First-principles data

Formula  Symmetry  System  Functional  Bond length r(S–O) in the defect centre [Å]
β-Ga2O3  C2/m  S on O's site, charge +2, at a 3-fold site of O, C1 symmetry  RPBE at r2SCAN's lattice  1.708